Computed values

Calculations on B2 IrAl (space group Pm-3m) with PET-MAD-S 1.6 (machine-learned potential) yield a V/N of 13.5 Å³ per atom.
Calculations on Ba2ZrNbO6 (space group P4/mmm) ((1,1) superlattice) with LDA yield a computed band gap of 0.00 eV.
Calculations on SnPbMg2Se2Te2 (space group P3m1) (1 + 1 superlattice) with AM05 yield an electron effective mass of 0.33 mₑ.
With PBEsol, we obtain for HfSc2Au (space group P4/mmm) an E_f of -0.39 eV atom⁻¹.